DFT results

DFT-PBEsol predicts that MgZnCd₃STe₄ [Cc, No. 9] (remark: doubtful: it relaxed to a cell whose proportions differ from the given one's by over 8%) has a CBM effective mass of 0.09 m_0. r2SCAN+D3(BJ)-ATM predicts that InGa2B2P5 [R3m] (remark: doubtful) has a CBM effective mass of 0.32 m_0. DFT (r2SCAN) predicts that BaSrY₂O₅ [Cm, No. 8] has a CBM effective mass of 0.74 m_0. r2SCAN+D3(BJ)-ATM gives NaBi₂NbO₆ [P2₁/c, No. 14] a CBM effective mass of 0.96 m_0. DFT (r2SCAN) gives CsKAs₃ [Fmmm, No. 69] a CBM effective mass of 0.52 m_0. DFT-PBEsol predicts that YSO [Cmce, No. 64] (remark: doubtful) has a CBM effective mass of 0.51 m_0. r2SCAN+SOC predicts that a 2D sheet of gamma-H₄NI (1 monolayer) has a CBM effective mass of 0.53 m_0. DFT (r2SCAN) predicts that Cs2MnF2Cl4 [I4/mmm] has a CBM effective mass of 1.27 m_0. OFR2 predicts that MgCd₂STe₂ [Cm, No. 8] has a CBM effective mass of 0.14 m_0. AM05 gives KNa2Au3P2 [R-3m] a CBM effective mass of 0.23 m_0. r2SCAN+D3(BJ)-ATM predicts that MgCd₄S₃Te₂ [I4̄m2, No. 119] has a CBM effective mass of 0.16 m_0. r2SCAN+rVV10 gives a 2D sheet of α-SnSe [Pnma, No. 62] (layer count 2) a CBM effective mass of 0.18 m_0. DFT (r2SCAN) predicts that BaSn₅Te₆ [C2/m, No. 12] (remark: doubtful) has a CBM effective mass of 0.14 m_0. rVV10 predicts that a 2D sheet of Hf₂SSe₃ [P2/m, No. 10] (1 monolayer) has a CBM effective mass of 0.34 m_0. HSE12 predicts that a 2D sheet of MnPd₂O₆ [P3̄1m, No. 162] (1 monolayer) has a CBM effective mass of 1.04 m_0. TASK gives Ag2Al2SSe3 [C2] a CBM effective mass of 0.23 m_0.